Computed values

Within PBE0-D3(BJ)//ωB97X-D3(BJ), the gas-phase dissociative electron attachment e⁻ + SnCl2(NMe2)2 → SnCl2(NMe2)⁻ + NMe2 (remark: not checked against measurements) is found to have a thermochemical threshold at 0 K of -1.02 eV.